Y₂Te₂S (R3̄m), elements: metals
functional: r2SCAN
remark: another defect is cheaper
lowest antisite pair formation energy: 5.46 eV